DFT results

We ran MACE-MPA-0 (machine-learned potential) on the (1 1 0) surface plane of Al<sub>3</sub>Pd<sub>7</sub> (#12) (15.4 Å thin film) and found that its surface energy γ is 1.62 J/m². When the (0001) surface plane of Hf<sub>3</sub>Mg<sub>3</sub>Zr (#176) (4.9 Å thin film) is calculated with PET-MAD-S 1.6 (machine-learned potential), the surface energy γ is 1.35 J/m². When the (1 0 0) surface plane of AuPt (#65) (5.6 Å thin film) is calculated with r2SCAN+SOC, the surface energy γ is 1.92 J/m². We ran DFT (PBEsol) on the (11-20) surface plane of MoN<sub>2</sub>V (#187) (4.2 Å thin film) and found that its surface energy γ is 3.03 J/m². We ran DFT (PBEsol) on the (1 0 0) surface plane of AsCsK<sub>2</sub>O<sub>4</sub> (#121) (15.9 Å thin film) and found that its surface energy γ is 0.33 J/m². When the (10-10) surface plane of Ge<sub>3</sub>La<sub>2</sub>Zn<sub>6</sub> (#189) (6.6 Å thin film) is calculated with HSE06 hybrid DFT (remark: doubtful: it includes the strain energy of another functional's geometry), the surface energy γ is 1.04 J/m². When the (10-11) surface plane of Ag<sub>3</sub>Mg<sub>2</sub>Sc<sub>2</sub> (#166) (8.1 Å thin film) is calculated with HSE12s (remark: doubtful: it includes the strain energy of another functional's geometry), the surface energy γ is 1.06 J/m². We ran HSE06 hybrid DFT on the (0 1 0) surface plane of Al<sub>3</sub>TaTi<sub>2</sub> (#65) (17.8 Å thin film) (remark: doubtful: it includes the strain energy of another functional's geometry) and found that its surface energy γ is 1.74 J/m². We ran DFT (PBEsol) on the (100) surface of ScTiN (Pnma) (10.6 Å film) (remark: doubtful: the cells may differ in a second way, such as a distortion that only some of them made, so their differences needn't come from the stated change) and found that its surface energy γ is 1.90 J/m². When the (1 1 0) surface plane of In<sub>5</sub>S<sub>7</sub> (#12) (10.8 Å thin film) is calculated with r2SCAN meta-GGA, the surface energy γ is 0.40 J/m². When the (1 1 0) surface plane of AgHfZr<sub>2</sub> (#123) (11.1 Å thin film) is calculated with HSE12s (remark: doubtful: it includes the strain energy of another functional's geometry), the surface energy γ is 1.73 J/m². When the (0 0 1) surface plane of Ga<sub>5</sub>MnSc<sub>6</sub> (#71) (13.9 Å thin film) is calculated with HISS (remark: doubtful: it includes the strain energy of another functional's geometry), the surface energy γ is 1.32 J/m². We ran r2SCAN meta-GGA on the (110) surface of IrRh2Ni2Al5 (P4/mmm) (4.2 Å film) and found that its surface energy γ is 2.00 J/m². When the (1 1 0) surface plane of Ti<sub>3</sub>W<sub>2</sub>Zn (#123) (9.0 Å thin film) is calculated with PET-OMat-S (machine-learned potential), the surface energy γ is 2.00 J/m². When the (10-11) surface plane of Pt<sub>3</sub>Ru<sub>2</sub> (#166) (4.7 Å thin film) is calculated with DFT (PBEsol), the surface energy γ is 2.56 J/m². We ran GAM on the (0 1 0) surface plane of CoNi<sub>2</sub>Pt<sub>3</sub> (#65) (11.4 Å thin film) (remark: doubtful: it includes the strain energy of another functional's geometry) and found that its surface energy γ is 1.95 J/m².